formula, space group, system, method, remark, result
TaSi₄C₃Ge₂, #156, -, LDA, -, D(E) averaged from about 0.2 eV below to about 0.2 eV above EF 0.377 states/eV per atom
delta-WN, #187, +2.4% biaxial strain in the (0001) plane, optB88-vdW, -, "D(E) averaged from about 0.2 eV below to about 0.2 eV above EF 0.526 states/eV per atom; average electron speed at the Fermi level 6.752 10⁵ m/s; strain-induced change in total energy 21.45 meV atom⁻¹; average in-plane normal stress (+ tensile, − compressive) 13.82 GPa"
NbTaC, #156, -, PBEsol, -, D(E) averaged from about 0.2 eV below to about 0.2 eV above EF 0.304 states/eV per atom; average electron speed at the Fermi level 3.455 10⁵ m/s; polarization-averaged intraband plasma energy 3.006 eV; ab-plane unscreened plasma frequency 2.911 eV; direction-averaged ρλ 26.86 10⁻¹⁶ Ω m²; resistivity–mean free path product in the basal plane 28.30 10⁻¹⁶ Ω m²
ZrCe, #166, -, RPBE, -, D(E) averaged from about 0.2 eV below to about 0.2 eV above EF 2.284 states/eV per atom; average electron speed at the Fermi level 2.776 10⁵ m/s
Ga₃Ir₂La₂Sb₃, #8, +2% biaxial strain in the (001) plane, PBE, -, "D(E) averaged from about 0.2 eV below to about 0.2 eV above EF 0.352 states/eV per atom; strain-induced change in total energy 6.641 meV atom⁻¹; average in-plane normal stress (+ tensile, − compressive) 2.364 GPa"
GeSiCSn, #31, -3% uniaxial strain along [100], PBEsol, -, "D(E) averaged from about 0.2 eV below to about 0.2 eV above EF 0.293 states/eV per atom; σ (uniaxial, tension positive) -6.719 GPa"
NbNiS₄, #187, -1.2% biaxial strain in the (0001) plane, vdW-DF-cx, -, "D(E) averaged from about 0.2 eV below to about 0.2 eV above EF 0.583 states/eV per atom; strain-induced change in total energy 3.038 meV atom⁻¹; average in-plane normal stress (+ tensile, − compressive) -1.948 GPa"
CuCr2S4, C2/m, -, LDA, not the ground state, D(E) averaged from about 0.2 eV below to about 0.2 eV above EF 0.669 states/eV per atom; spin polarisation near the Fermi level 7.85 %; largest local magnetic moment (spin contribution) 1.095 μ_B